Simulation summary

1. TaBe12 intermetallic [I4/mmm], r2SCAN structure: HSE06 + Boltzmann transport with a constant mean free path (remark: the same calculation in r2SCAN missed its lab check) 1/(e·abs(mean RH)) at 295 K 2.02 ×10²² cm⁻³, 295 K Hall mobility per nm of MFP 1.93 cm²/(V s)
2. shandite Ni3Pb2S2, r2SCAN structure: PBEsol + Boltzmann transport with a constant mean free path (remark: the same calculation in r2SCAN missed its lab check) 1/(e·abs(mean RH)) at 295 K 1.38 ×10²² cm⁻³, 295 K Hall mobility per nm of MFP 1.17 cm²/(V s)